Computed values

- a-In-Ga-O (cation ratio In:Ga = 3:1), Ga atom (with a share of the trapped electrons; neighbours O at 1.84, 1.90 and 1.99 Å; nearest metal In at 2.82 Å; 1.6 Å from the defect) at an O vacancy with one H 2.3 Å away (charge -1; as H on metal; the missing O was bonded to 4 In; the metals nearest to the vacant site are Ga at 1.6 Å, In at 2.2 Å, In at 2.3 Å, In at 2.6 Å and In at 3.7 Å): r2SCAN ΔSCF (remark: not checked against measurements; a learned potential made the glass; it may ionize in a larger cell; metals trap two of the electrons, and in HSE06 such forms are almost never as stable as charge +1; without the cell's charged background, about 0.2 eV higher per unit of positive charge) Ga 2p BE shift vs. mean Ga BE of the defect-free film -0.51 eV
- β-Si3N4 [P63/m], Al on Si's site next to B on Si's site, charge -1, spin 1/2, about Cs symmetry, nucleus: Al with 4 N at 1.82 to 1.90 Å, part of the defect, 1.9 Å from the atom with the most spin: r2SCAN on HSE06 geometries ²⁷Al quadrupolar coupling constant -5.01 MHz, site spin magnetisation (Voronoi-cell integration) -0.002 electrons
- aqueous cleavage of the Si-C bond of Si(OH)2F-CH2SiH3 (a cluster model of SiC or SiCO) by water (helped by NH3), 3 extra explicit H2O, [etchant] = 1 M, associative pathway: PBE0-D3(BJ)/SMD//B3LYP-D4 (remark: this method missed its lab check; the change with temperature is unreliable) common logarithm of the transition-state theory (TST) rate per bond per second in 1 molar etchant at 80 °C -6.8
- a-As2Se3, one H2O molecule, lowest-energy site in one cell, centered 2.77 Å from the nearest atom of the pristine glass, shortest contact H–Se 2.38 Å: rev-vdW-DF2 on r2SCAN+rVV10 geometries (remark: not checked against measurements; a learned potential made the glass) solution energy E_sol (gas-phase reference, negative = bound) -0.55 eV
- amorphous Al2O3 on β-Ga2O3(-201), O atom (bonded to 3 Al at 1.77 to 1.82 Å; 2.3 Å from the defect's centre; 2.8 Å into the amorphous Al2O3 from the interface) at an O vacancy (charge +1; spin moment 1 μB; 4.4 Å into the amorphous Al2O3 from the interface) in a stack: PBEsol ΔSCF on HSE06 geometries (remark: atoms' shifts narrowly missed their lab check; one small model of the interface; the glass has partly ordered; includes this model's interface dipole) initial-state part of the O 1s shift (relative to the mean line inside the β-Ga2O3 without the defect) 0.45 eV, final-state (screening) part of the O 1s shift (relative to the mean line inside the β-Ga2O3 without the defect) 0.76 eV
- wurtzite Al0.75Sc0.25N co-doped with Be on 8.33% of cation sites and O on 8.33% of anion sites, σ = 0, Al32Sc12Be4N44O4 SQS (one configuration), homogeneous P reversal, wurtzite → h-BN-like → inverted wurtzite: HSE06 on r2SCAN+rVV10 geometries calculated bandgap energy (at the transition state) 3.20 eV
- C [Fd-3m], N on C's site next to Sn on C's site, charge 0, spin 1/2, about Cs symmetry, nucleus: C with 4 C at 1.53 to 1.55 Å, 2.35 Å from the atom with the most spin: r2SCAN on HSE06 geometries (remark: in a test radical the isotropic part was over 25% off the all-electron value) isotropic ¹³C hyperfine coupling constant 16.0 MHz, b(¹³C) (where A∥ = a + 2b) 1.50 MHz
- rutile TiO2 with 2 Mg for Ti and 4 Sb for Ti in 12 formula units, lowest arrangement found, stress-free, space group Pmmn: HSE06 on r2SCAN+rVV10 geometries (remark: not checked against measurements) calculated bandgap energy 3.79 eV
- aqueous Ta-O scission with OH⁻ as the etching species (TaO(OH)2-OTaO(OH)2 cluster for Ta2O5), with 1 more explicit water and 1 M etchant, by hydrolysis: ωB97M-V/C-PCM//B3LYP-D4 (remark: this method missed its lab check; the metal has fewer neighbors than in many solids, so may react far more easily than its film; the metal may hold too few waters; with so few waters the barrier may be far off; ωB97M-V's barriers on metals are below measured ones; forms with a further bridge, which can be much lower, were left out) effective activation Gibbs energy at 25 °C (maximum rise above the lowest preceding minimum, reactants included) 67.8 kJ mol⁻¹, common logarithm of the transition-state theory (TST) rate per bond per second in 1 molar etchant at 25 °C 0.9
- ZrO2 + 12.5 at.% Ce (cation basis), orthorhombic Pbca, antipolar, coherent with the (111) plane of the polar phase at 0% biaxial strain, in its own most stable orientation, one SQS supercell (Zr28Ce4O64): r2SCAN+rVV10 mean qB(Ce) 2.41 e, mean qB(Zr) 2.69 e, mean qB(O) -1.33 e
- unpassivated CaO(100) surface, reaction Ca(HCOO)2* + 2 H* (on O) → Ca vacancy holding 2 H + Ca(HCOO)2(g) at a top Ca atom (originally bonded to 5 O), 1.37 nm² slab cell: ωB97M-V//r2SCAN+rVV10 (remark: not checked against measurements; a state may be metastable) energy change on desorption of the etch product 4.17 eV
- bare, unpassivated (100) TiN, Si atom (bonded to C and 3 Cl, and to N of the surface) of intact adsorbed SiMeCl3, adsorbed at a surface density of 0.86 × 10¹⁴ per cm²: RPBE ΔSCF on r2SCAN+rVV10 geometries (remark: not checked against measurements; at best metastable, as a reacted form is lower) core-level Si 2p3/2 binding-energy shift (relative to Si bonded to C and 3 Cl in gaseous SiMeCl3, after adding the adsorbate-free surface's work function) -4.06 eV